Crystal, Space group, System, Theory, Remark, Maximum PF/τ at 300 K [×10¹⁰ W/(m K² s)], Maximum PF/τ at 600 K [×10¹⁰ W/(m K² s)], Maximum PF/τ at 900 K [×10¹⁰ W/(m K² s)]
TlHCO2, Pnna, holes, HSE06 + SOC, -, 9.2, 19, 25
CaYCuSeS2, No. 63, p-type conduction, r2SCAN + SOC, -, 13, 28, 37
chalcopyrite BeSiN2, I-42d, holes, HSE06 + SOC, -, 43, 96, 140
CuMg14AlO16, No. 123, p-type conduction, r2SCAN + SOC, "The undoped crystal's own electrons and holes change the coefficient by 10 μV/K or more up to 10¹⁹ per cm³ at 900 K, and the second set's often at heavier doping and lower temperature too. Those values, of which some even have their sign reversed, hang on the gap, and on giving electrons and holes the same relaxation time. r2SCAN usually makes a gap too narrow. HSE06 gives these bands a gap of 2.36 eV", 8.7, 12, 15